First-principles data

ferroelectric orthorhombic HfO2, carbon–magnesium complex (C_O–Mg_Hf), charge +1, spin 1/2, on the O site with 3 Hf at a mean 2.10 Å, about C1 symmetry, nucleus: Hf with 6 O at 2.10 to 2.26 Å and 1 C at 2.26 Å, 2.26 Å from the atom with the most spin by PBEsol on HSE06 geometries (remark: the electron may be partly the host's own) => net spin on the atom (in its Voronoi cell) 0.072 electrons
Si, bismuth–sulfur complex (Bi_Si–S_Si), charge 0, spin 1/2, about Cs symmetry, nucleus: Si with 4 Si at 2.36 to 2.37 Å, 5.85 Å from the atom with the most spin, mean of 2 alike by HSE06 (remark: probably depends on the cell's size) => net spin on the atom (in its Voronoi cell) 0.009 electrons, net s spin on the atom (in its PAW sphere) 0.002 electrons, net p spin on the atom (in its PAW sphere) 0.002 electrons
Ge, silicon–hydrogen complex (Si_Ge–H_i), at the measured lattice, charge 0, spin 1/2, about C3v symmetry, nucleus: Ge with 4 Ge at 2.44 to 2.45 Å, 5.91 Å from the atom with the most spin, mean of 3 alike by HSE06 (remark: this charge is never the stable one; probably depends on the cell's size) => net spin on the atom (in its Voronoi cell) 0.017 electrons, net s spin on the atom (in its PAW sphere) 0.005 electrons, net p spin on the atom (in its PAW sphere) 0.006 electrons
zircon-type ZrSiO4, fluorine–hydrogen complex (F_O–H_i), charge -1, spin 1/2, about C1 symmetry, nucleus: Zr with 7 O at 2.19 to 2.35 Å and 1 F at 2.30 Å, with the most spin by HSE06 => net spin on the atom (in its Voronoi cell) 0.702 electrons, net s spin on the atom (in its PAW sphere) 0.070 electrons, net p spin on the atom (in its PAW sphere) -0.003 electrons, net d spin on the atom (in its PAW sphere) 0.556 electrons, net f spin on the atom (in its PAW sphere) 0.001 electrons
GaAs, carbon–vacancy complex (C_As–V_As), charge -1, spin 1/2, about C1 symmetry, nucleus: Ga with 4 As at 2.45 to 2.46 Å, 4.14 Å from the atom with the most spin by HSE06 (remark: this charge is never the stable one) => net spin on the atom (in its Voronoi cell) 0.027 electrons, net s spin on the atom (in its PAW sphere) 0.009 electrons, net p spin on the atom (in its PAW sphere) 0.012 electrons, net d spin on the atom (in its PAW sphere) 0.003 electrons
4H-SiC (P6_3mc), magnesium–scandium complex (Mg_Si–Sc_Si), 4H polytype, charge -1, spin 1, on the hexagonal site of Si and the quasi-cubic site of Si, about C1 symmetry, nucleus: Sc with 4 C at 2.10 to 2.18 Å, part of the defect, 2.1 Å from the atom with the most spin by DD-PBE0 on HSE06 geometries (remark: the ground state is unsure) => net spin on the atom (in its Voronoi cell) 0.082 electrons
baddeleyite (ZrO2), carbon–yttrium complex (C_O–Y_Zr), charge +2, spin 1/2, on the O site with 3 Zr at a mean 2.09 Å, about C1 symmetry, nucleus: Y with 6 O at 2.15 to 2.30 Å and 1 C at 2.67 Å, part of the defect, 2.67 Å from the atom with the most spin by HSE06 => net spin on the atom (in its Voronoi cell) -0.001 electrons, net p spin on the atom (in its PAW sphere) -0.001 electrons, net d spin on the atom (in its PAW sphere) -0.001 electrons, net f spin on the atom (in its PAW sphere) 0.001 electrons
GaP, magnesium–vacancy complex (Mg_Ga–V_P), charge -1, spin 1/2, about Cs symmetry, nucleus: Ga with 4 P at 2.36 to 2.37 Å, 3.98 Å from the atom with the most spin by PBEsol on HSE06 geometries => net spin on the atom (in its Voronoi cell) 0.017 electrons
β-Si3N4, carbon–magnesium complex (C_Si–Mg_Si), charge -1, spin 1/2, about C1 symmetry, nucleus: Si with 4 N at 1.68 to 1.75 Å, 3.24 Å from the atom with the most spin by PBEsol on HSE06 geometries => net spin on the atom (in its Voronoi cell) 0.008 electrons
tetragonal HfSiO4 (I4_1/amd), phosphorus–vacancy complex (P_Si–V_Si), charge 0, spin 1/2, about C1 symmetry, nucleus: P with 4 O at 1.54 to 1.55 Å, part of the defect, 4.4 Å from the atom with the most spin by DD-PBE0 on HSE06 geometries => net spin on the atom (in its Voronoi cell) 0.000 electrons
hexagonal La2O3 (P-3m1), manganese dopant on a lanthanum site (Mn_La), charge +1, spin 3/2, about Cs symmetry, nucleus: La with 7 O at 2.35 to 2.71 Å, 4.02 Å from the atom with the most spin, mean of 2 alike by PBEsol on HSE06 geometries (remark: this charge is never the stable one) => net spin on the atom (in its Voronoi cell) 0.009 electrons
HfZrO4 (Pc), Ga on Hf's site next to La on Hf's site, polar orthorhombic phase, Hf and Zr in alternate (001) planes, charge -1, spin 1/2, about C1 symmetry, nucleus: Hf with 7 O at 2.07 to 2.19 Å, 2.13 Å from the atom with the most spin by DD-PBE0 on HSE06 geometries (remark: this charge is never the stable one) => net spin on the atom (in its Voronoi cell) -0.007 electrons
zincblende SiGe, interstitial tungsten atom (W_i), an ordered alloy, charge +1, spin 1/2, about C3v symmetry, nucleus: Si with 4 Ge at 2.39 to 2.41 Å, 4.6 Å from the atom with the most spin, mean of 6 alike by HSE06 (remark: sensitive to the k-mesh) => net spin on the atom (in its Voronoi cell) 0.001 electrons, net p spin on the atom (in its PAW sphere) -0.002 electrons, net d spin on the atom (in its PAW sphere) 0.001 electrons
Si2N2O (Cmc21), Mn on Si's site, charge -1, spin 2, about C1 symmetry, nucleus: Si with 1 O at 1.64 Å and 3 N at 1.68 to 1.74 Å, 3.0 Å from the atom with the most spin by PBEsol on HSE06 geometries => net spin on the atom (in its Voronoi cell) 0.015 electrons
rutile SnO2 (P42/mnm), Ga on Sn's site next to Ga on Sn's site, charge -1, spin 1/2, about Cs symmetry, nucleus: Sn with 6 O at 2.05 to 2.10 Å, 3.64 Å from the atom with the most spin by HSE06 => net spin on the atom (in its Voronoi cell) 0.000 electrons
GaN, boron–fluorine complex (B_Ga–F_i), charge 0, spin 1/2, about Cs symmetry, nucleus: F with 1 B at 1.38 Å, part of the defect, 2.0 Å from the atom with the most spin by PBEsol on HSE06 geometries => net spin on the atom (in its Voronoi cell) 0.068 electrons
beta-Ga2O3 (C2/m), hafnium–zinc complex (Hf_Ga–Zn_Ga), charge +1, spin 1/2, on the Ga site with 4 O at a mean 1.84 Å and the Ga site with 6 O at a mean 2.00 Å, about C1 symmetry, nucleus: Ga with 6 O at 1.92 to 2.06 Å, 2.02 Å from the atom with the most spin by HSE06 => net spin on the atom (in its Voronoi cell) -0.005 electrons, net s spin on the atom (in its PAW sphere) -0.003 electrons, net p spin on the atom (in its PAW sphere) -0.005 electrons
α-quartz SiO2, tin–tin complex (Sn_Si–Sn_Si), charge -1, spin 1/2, about C1 symmetry, nucleus: Sn with 4 O at 1.93 to 1.97 Å, part of the defect, 1.97 Å from the atom with the most spin by r2SCAN on HSE06 geometries (remark: a lower, rearranged state exists) => net spin on the atom (in its Voronoi cell) 0.141 electrons
wurtzite AlN (P63mc), Hf on Al's site next to Zn on Al's site, charge -1, spin 1/2, about Cs symmetry, nucleus: Hf with 5 N at 2.04 to 2.90 Å, part of the defect and with the most spin by PBEsol on HSE06 geometries => net spin on the atom (in its Voronoi cell) 0.263 electrons
InP, indium-on-phosphorus antisite (In_P), charge +2, spin 1, about C3v symmetry, nucleus: P with 4 In at 2.54 to 2.55 Å, 8.39 Å from the atom with the most spin, mean of 6 alike by r2SCAN on HSE06 geometries (remark: the ground state is unsure) => net spin on the atom (in its Voronoi cell) 0.016 electrons
diamond (C), aluminum–tin complex (Al_C–Sn_C), charge 0, spin 1/2, about Cs symmetry, nucleus: Sn with 6 C at 1.95 to 2.42 Å and 1 Al at 2.32 Å, part of the defect, 2.13 Å from the atom with the most spin by PBEsol on HSE06 geometries => net spin on the atom (in its Voronoi cell) 0.022 electrons
anatase TiO2, cobalt dopant on a titanium site (Co_Ti), charge -1, spin 2, about Cs symmetry, nucleus: Ti with 6 O at 1.87 to 2.00 Å, 3.78 Å from the atom with the most spin by HSE06 => net spin on the atom (in its Voronoi cell) 0.017 electrons, net s spin on the atom (in its PAW sphere) 0.001 electrons, net p spin on the atom (in its PAW sphere) 0.002 electrons, net d spin on the atom (in its PAW sphere) 0.017 electrons
alpha-Al2O3, carbon–copper complex (C_O–Cu_i), charge 0, spin 1/2, about C1 symmetry, nucleus: Cu with 1 C at 1.91 Å, 5 O at 2.04 to 2.10 Å and 2 Al at 2.21 to 2.23 Å, part of the defect and with the most spin by r2SCAN on HSE06 geometries => net spin on the atom (in its Voronoi cell) 0.389 electrons
ZnO, silver–nitrogen complex (Ag_Zn–N_O), charge 0, spin 1, about C1 symmetry, nucleus: Zn with 3 O at 1.95 to 1.98 Å and 1 N at 1.98 Å, 1.98 Å from the atom with the most spin by r2SCAN on HSE06 geometries (remark: the ground state is unsure) => net spin on the atom (in its Voronoi cell) 0.035 electrons